Compound, Case, Theory, Nuclear quadrupole coupling constant (NQCC) of gallium-69 [MHz], Spin density integrated over the atom's Voronoi cell [electrons]
GaN, "complex formed by a F interstitial and Ga-site Fe, charge -1, spin 5/2, about Cs symmetry, nucleus: Ga with 4 N at 1.90 to 1.96 Å, 3.2 Å from the atom with the most spin, mean of 2 alike", PBEsol on HSE06 geometries, -9.07, 0.012